Simulation summary

LiCdI3 (space group C2/m), sheet, 1 layer
functional: PET-MAD-S 1.6+D3(BJ) (machine-learned potential)
formation energy per atom: -1.13 eV/atom

Ag2GeS3 (space group P21/c, no. 14)
functional: DFT (PBEsol)
minimum optical phonon frequency ω_min at the Γ point (imaginary modes negative): 23.81 cm^-1

Ba2Sb4Sn2Sr (space group C2/m, no. 12)
functional: DFT-LDA
computed Eg: 0.00 eV

F3InO3Tl2W (space group R3, no. 146)
functional: rSCAN
remark: doubtful
reciprocal of the direction-averaged inverse hole effective mass: 2.020 mₑ